r2SCAN predicts that a free-standing 1.11 nm thick (001) film of NiSi (#62) (16 atomic planes, both surfaces ending in Si 0.59 Å above the adjacent Ni plane as cut, ordered H overlayer adsorbed on the upper surface at a coverage of 5.9 atoms nm⁻²) (remark: not checked against measurements) has an energy of adsorption per hydrogen atom from 1/2 H2, negative when bound, neglecting zero-point vibrations of -0.55 eV.

PBEsol on rescaled r²SCAN geometries predicts that a free-standing 1.13 nm thick (110) film of CoSi2 (Fm-3m) (6 atomic layers, with 5 H atoms/nm² adsorbed in an ordered layer on the top face) (remark: not checked against measurements) has an energy of adsorption per hydrogen atom from 1/2 H2, negative when bound, neglecting zero-point vibrations of -0.38 eV.